rhombohedral BaZnGe₂O₆ (R-3, #148)
functional: WC
elastic tensor component C33: 192.2 GPa
elastic tensor component C44: 20.52 GPa
Voigt-Reuss-Hill Poisson ratio ν_VRH: 0.307
polycrystalline longitudinal sound velocity: 5.752 km/s
shear sound speed (polycrystalline): 3.036 km/s
Debye temperature Θ_D from the average sound velocity: 415.8 K